Calculated properties

Q: What does r2SCAN+rVV10 give for PdTe2O5 (space group C2/c)?
A: The effective mass of electrons along the crystallographic b axis is 1.3 m_0 and the electron m* (∥ c) is 2.9 m_0.

Task: estimate the r2SCAN+U result for MgNiSnO(PO4)2 (space group Pnma).
Answer: effective mass of electrons along the crystallographic b axis 0.43 m_0, effective electron mass in the a direction 0.56 m_0 and electron m* (∥ c) 0.61 m_0

Q: What does r2SCAN+rVV10 give for PaOBr (space group C2/m, no. 12)?
A: The effective electron mass in the a direction is 1.7 m_0 and the effective mass of electrons along the crystallographic b axis is 4.1 m_0.

Task: estimate the r2SCAN meta-GGA result for ZnSnF₄ (space group C2/c, no. 15).
Answer: effective mass m_n* for electrons 4° away from the c axis 0.80 m_0, electron eff. mass (4° off the (100) normal) 0.90 m_0 and effective mass of electrons along the crystallographic b axis 4.7 m_0

Task: estimate the r2SCAN+rVV10 result for CsKZrSe₃ (space group C2/c, no. 15).
Answer: effective electron mass at 7° to the [101̄] direction 1.1 m_0, effective electron mass at 3° to the [101] direction 3.0 m_0 and effective mass of electrons along the crystallographic b axis 3.6 m_0

Q: What does r2SCAN meta-GGA give for Li₄ZnN₃H₃ (space group Imm2, no. 44)?
A: The effective electron mass in the a direction is 0.27 m_0, the effective mass of electrons along the crystallographic b axis is 0.48 m_0 and the electron m* (∥ c) is 0.51 m_0.

Q: What does r2SCAN+rVV10 give for molybdenum ditelluride (MoTe₂) (space group P6₃mc, no. 186)?
A: The m_e* in the ab plane is 0.68 m_0 and the electron m* (∥ c) is 0.67 m_0.

Q: What does r2SCAN meta-GGA give for PtRuO4 (space group P21/c)?
A: The effective mass of electrons along the crystallographic b axis is 0.74 m_0, the effective electron mass at 12° to the [101̄] direction is 0.75 m_0 and the effective electron mass at 12° to the [101] direction is 0.88 m_0.

Q: What does r2SCAN+U give for FrNiInF₆ (space group Imma, no. 74)?
A: The effective mass of electrons along the crystallographic b axis is 0.52 m_0, the effective electron mass in the a direction is 0.56 m_0 and the electron m* (∥ c) is 0.57 m_0.

Task: estimate the r2SCAN meta-GGA result for CaMg₂Ga₂N₄ (space group Cm, no. 8).
Answer: effective mass of electrons at an angle of 20° to the normal of the ab plane 0.20 m_0, effective mass of electrons along the crystallographic b axis 0.23 m_0 and effective mass of electrons in the [101̄] direction 0.27 m_0

Q: What does r2SCAN meta-GGA give for Ga₃O₃N (space group Pm, no. 6)?
A: The effective mass of electrons along the crystallographic b axis is 0.26 m_0 and the electron effective mass perpendicular to that direction is 0.27 m_0.

Q: What does r2SCAN meta-GGA give for Cs₂Cu(CO₃)₂ (space group C2/m, no. 12)?
A: The effective mass of electrons along the crystallographic b axis is 0.93 m_0.

Task: estimate the r2SCAN meta-GGA result for Cr4Se3S3 (space group R3).
Answer: m_e* in the ab plane 3.1 m_0 and electron m* (∥ c) 1.4 m_0

Task: estimate the r2SCAN+rVV10 result for C₁₀H₄Br₄N₂ (space group P1̄, no. 2).
Answer: conduction-band effective mass at 6° from the a axis 4.3 m_0, effective mass of electrons at an angle of 10° to the normal of the ab plane 13 m_0 and effective mass of electrons (4° from the normal to the a–c plane) 17 m_0

Q: What does r2SCAN+U+rVV10 give for Fe₂PoBr₈ (space group C2/m, no. 12)?
A: The effective electron mass in the a direction is 0.81 m_0, the effective mass of electrons along the crystallographic b axis is 2.1 m_0 and the electron m* (∥ c) is 3.1 m_0.

Task: estimate the r2SCAN+rVV10 result for YAuTe₂ (space group Cm, no. 8).
Answer: effective mass of electrons along the crystallographic b axis 0.20 m_0, effective mass of electrons at an angle of 6° to the normal of the ab plane 1.0 m_0 and conduction-band effective mass at 6° from the a axis 2.9 m_0